Mo(110) (bare) against a-Si3N4 terminated by NH2 at 4.3 per nm² and NH at 4.3 per nm², initial uptake of tetrakis(dimethylamido)molybdenum after the inhibitor acetylacetone (enol) (100 Pa; a layer with a one-molecule gap in each cell wherever it stays), under 10 Pa of precursor by transition-state theory on r²SCAN+rVV10 (no better than guessing on published processes) (remark: this method missed its lab check on sticking probabilities; first steps on ideal surfaces, not a film's selectivity; one patch of a glass that a learned potential made; the reference surface relaxed to a lower form; the slab has a lower form; this approach missed its lab check on selectivity; uptake on Mo(110) may be too high) → log10 of the relative uptake rate on Mo(110) versus Si3N4 at 150 °C -4.1, log10 of the relative uptake rate on Mo(110) versus Si3N4 at 250 °C -3.8, log10 of the relative uptake rate on Mo(110) versus Si3N4 at 350 °C -3.6